Simulation summary

At the rev-vdW-DF2 level, Hf(MeCp)2(NH2) adsorbed on Hf/N-terminated HfN(100) (remark: this method missed its lab check) shows a formation energy w.r.t. Hf(s) + CH4(g) + NH3(g) + H2(g) of 8.36 eV. At the rev-vdW-DF2 level, dmap adsorbed on Al-terminated Ni2Al3(10-11) (dmap: 1-dimethylamino-2-propoxide) (remark: this method missed its lab check) shows a reaction energy of formation from gaseous CH4, H2O, NH3 and H2 of 1.88 eV. At the HSE06 hybrid DFT level, a Si vacancy near the interface of nitridated SiO2 with the polar faces of 4H-SiC (3.2 Å into the 4H-SiC from interface 1, the Si face, (0001), of 4H-SiC against nitrided SiO2, at a site bonded to 4 C, Fermi level at the VBM of 4H-SiC, against Si) (remark: one site in one model; not checked against measurements) shows an E_f (q = -1) of 9.02 eV, an E_f (q = -2) of 11.13 eV, an E_f (q = -3) of 13.90 eV and an E_f (q = -4) of 17.14 eV. At the r2SCAN+rVV10//rev-vdW-DF2 level, Zr(CH3NCH2)(N(CH3)2)3 adsorbed on Al-terminated D023-ZrAl3(110) (remark: the same calculation in rev-vdW-DF2 missed its lab check) shows a formation energy w.r.t. Zr(s) + CH4(g) + NH3(g) + H2(g) of 3.96 eV. At the HISS level, gallium vacancy near the heterointerface of pseudomorphic Al0.25Ga0.75N grown on GaN(0001) (4.2 Å into the GaN from interface 2, the N face, (000-1), of GaN against Al0.25Ga0.75N, at a site bonded to 4 N, Fermi level at the VBM of GaN, against α-Ga) (remark: one site in one model; a hybrid's energy for a metal is a doubtful reference; not checked against measurements) shows an E_f (q = 0) of 8.02 eV, an E_f (q = -1) of 9.78 eV, an E_f (q = -2) of 12.05 eV and an E_f (q = -3) of 14.75 eV. At the optB88-vdW//rev-vdW-DF2 level, CH3CHI on O-precovered Mo(110) (10.7 O/nm²) (surface cell area 1.12 nm²) (remark: the same calculation in rev-vdW-DF2 missed its lab check on clean surfaces; the layer rearranges into a higher form than its reference, and a lower one may exist; an adsorbed state may be short-lived; the layer has a lower arrangement that the search missed) shows a formation energy relative to CH4(g), HI(g) and H2(g) of 0.84 eV. According to r2SCAN+rVV10//rev-vdW-DF2, SiHCl2 adsorbed on Ni-terminated δ-Ni2Si(100) (axes b < a < c) precovered with 5.7 Cl per nm² (1.05 nm² cell) (remark: the same calculation in rev-vdW-DF2 missed its lab check on clean surfaces; the layer rearranges into a higher form than its reference, and a lower one may exist) has a formation energy relative to HCl(g), SiH4(g) and H2(g) of -3.13 eV and an adsorption energy penalty vs. the clean surface (positive = weaker binding) of 0.63 eV. According to rev-vdW-DF2, Ni(cyclo[CCHCHCHCH]) adsorbed on Al-terminated NiAl(100) (remark: this method missed its lab check) has a formation energy, ΔE_form, using solid Ni, CH4 gas and H2 gas as references of 4.14 eV.